Computed values

Ag2BiSbSe4 in Imma
functional: HSE12s
calculated band gap: 0.70 eV

CsInBr3(110) surface in Fm-3m, No. 225, d_slab = 8.0 Å
functional: HISS
calculated band gap: 2.95 eV

Rh4NiSi2 in R-3m, (0001) surface, 13.1 Å film
functional: HSE06
calculated band gap: 0.00 eV

BaMg5Ga2(100) surface in Immm, No. 71, d_slab = 11.2 Å
functional: HSE06
calculated band gap: 0.00 eV